Calculated properties

Formula	Space group	Case	Functional	Ionization potential (IP) [eV]
KAuS3 (001) surface	C2/c, no. 15	t_film = 13.8 Å	DFT (PBEsol)	4.92
Li5CuO4 (100) surface	P-1, no. 2	t_film = 9.9 Å	DFT (PBEsol)	4.26
ordered Hf0.8Zr0.2S1.6Te0.4	C2/m, no. 12	sheet, layer number N = 1	r2SCAN+D3(BJ)	5.30
La2Se3	P21/m	(100) surface, 8.2 Å film	HISS	5.94